Computed values

DFT-r2SCAN run on Pd₄Mg₃Sc₂ (P3̄m1) finished: ΔHf = -0.7 eV atom⁻¹
r2SCAN+rVV10 shifted to the HSE06 gap run on GaSr₂SiP (P2₁/m) finished: calculated offset of the absorption onset above the band gap = 0.69 eV, direct optical absorption onset E_onset at 10 μm⁻¹ = 1.25 eV, linear absorption coefficient (direct transitions, 589 nm) = 35 per μm, ideal PCE at 0.5 μm absorber thickness (direct transitions only) = 7.2 %
DFT-r2SCAN run on IrRh₂Y₃ (P3̄m1) finished: N(EF) including spin-orbit coupling = 0.41 per eV per atom, cohesive energy with SOC = 5.73 eV atom⁻¹
DFT-r2SCAN run on Rh₃CsS₅ (C2/m) finished: main component Vzz of the EFG tensor at Cs = -11.0 ×10²¹ V/m², EFG asymmetry parameter η at the Cs site = 0.48, size of the Cs NMR quadrupolar coupling CQ = 0.912 MHz, highest-frequency Cs NQR line = 0.191 MHz
DFT-r2SCAN run on Co2NiGe (P4/mmm) finished: 3d orbital population per Co atom (occupied states) = 7.8, occupied Co 3d band center relative to the Fermi level = -2.52 eV, 3d orbital population per Ni atom (occupied states) = 8.9, occupied Ni 3d band center relative to the Fermi level = -2.01 eV, 4s orbital population per Ge atom (occupied states) = 1.5, occupied Ge 4s band center relative to the Fermi level = -9.78 eV
DFT-r2SCAN run on InAu₅Pd₂Ca₂ (P4/mbm) finished: interband imaginary permittivity ε″ at 3 eV = 8.8, interband imaginary permittivity ε″ at 5 eV = 4.8
r2SCAN with spin–orbit coupling run on CuCs₂Cl₅ (I4mm) finished: magnitude of the valence-band spin splitting = 0.00 meV, spin splitting of the conduction band = 0.00 meV
r2SCAN+rVV10 run on Ag₃BaSb₂ (P3̄m1) finished: Ag–Sb nearest-neighbor distance = 2.82 Å, shortest Ag–Ag distance = 2.90 Å, Ba–Sb nearest-neighbor distance = 3.46 Å
DFT-r2SCAN run on Hg₂PBr (Pmma) finished: r2SCAN band gap without spin-orbit coupling = 1.39 eV
r2SCAN+U shifted to the HSE06 gap run on Ra3Fe2O6 (I4/mmm) finished: n(0) = 2.09, optical permittivity ε_opt = 4.38, real part of the complex refractive index at 589 nm = 2.17, static electronic birefringence = 0.044, Δn at 589 nm = 0.063, V-number = 17
r2SCAN+U run on CeTi2O5 (P-1) finished: hole band mass in a direction inclined at 9° to [001] = 8.0 m0, hole mass 9° off the bc-plane normal = 20 m0
DFT-r2SCAN run on Mg5Pt6Ge (Cmmm) finished: Pt-5d N(EF) per eV per Pt atom = 0.15, Ge-4s N(EF) per eV per Ge atom = 0.076, Ge-4p N(EF) per eV per Ge atom = 0.40
DFT-r2SCAN run on GaScS₂ (P6₃/mmc) finished: elastic stiffness C11 = 96.9 GPa, elastic stiffness C12 = 31.6 GPa, elastic stiffness C13 = 24.8 GPa, elastic stiffness C33 = 104 GPa, elastic stiffness C44 = 25.8 GPa
r2SCAN shifted to the HSE06 gap run on La2YTaO7 (Cmcm) finished: index of refraction along a at a wavelength of 589 nm = 2.08, n (E ∥ b, λ = 589 nm) = 2.08, c-axis refractive index at 589 nm = 2.05
DFT-r2SCAN run on Y₆SbAs₂S₃ (C2/m) finished: Y-4d N(EF) per eV per Y atom = 0.53, Sb-5s N(EF) per eV per Sb atom = 0.004, Sb-5p N(EF) per eV per Sb atom = 0.13, As-4s N(EF) per eV per As atom = 0.003, As-4p N(EF) per eV per As atom = 0.079, S-3p N(EF) per eV per S atom = 0.062
r2SCAN+U+rVV10 run on BaMnCl6 (C2/c) finished: mean Ba Bader volume = 25.2 Å3, mean Mn Bader volume = 8.3 Å3, mean Cl Bader volume = 28.8 Å3
r2SCAN shifted to the HSE06 gap with spin–orbit coupling run on ordered TlI₀.₅Br₀.₅ (P4/mmm) finished: calculated offset of the absorption onset above the band gap = 0.36 eV, direct optical absorption onset E_onset at 10 μm⁻¹ = 3.06 eV, linear absorption coefficient (direct transitions, 589 nm) = 0.27 per μm, ideal PCE at 0.5 μm absorber thickness (direct transitions only) = 15.1 %
DFT-r2SCAN run on tantalum pentoxide (C2/m) finished: calculated slope of the minimum direct gap vs. ln(V/V0) = 4.52 eV, hydrostatic bulk modulus = 214 GPa
DFT-r2SCAN run on MnCaBaS₃ (Pnma) finished: largest local spin moment inside an integration sphere = 3.99 μ_B, energy of the lowest competing magnetic order relative to the lowest altermagnetic order = -65 meV per magnetic atom
DFT-r2SCAN run on In₇Cu₂La₃ (Cmmm) finished: elastic stiffness C44 = 34.7 GPa, elastic stiffness C55 = 42.7 GPa, elastic stiffness C66 = 34.4 GPa
DFT-r2SCAN run on Ni₂Co (C2/c) finished: elastic shear modulus = 106 GPa, Young's modulus (Y) = 273 GPa, Poisson ratio (ν) = 0.29, ρ_calc = 9.23 g cm⁻³, hydrostatic bulk modulus = 220 GPa, universal anisotropy index A^U = 1.3
DFT-r2SCAN run on Ga₃GdCaO₇ (Cmm2) finished: total magnetic moment per atom = 0.0 μB/atom
DFT-r2SCAN run on Al₃Ga₂Ba₃ (P6₃/mmc) finished: maximum ρλ over the transport axes = 31.7 ×10⁻¹⁶ Ω m²
r2SCAN shifted to the HSE06 gap run on TiSr₇N₆ (Pbcn) finished: index of refraction along a at a wavelength of 589 nm = 2.58, n (E ∥ b, λ = 589 nm) = 2.55, c-axis refractive index at 589 nm = 2.61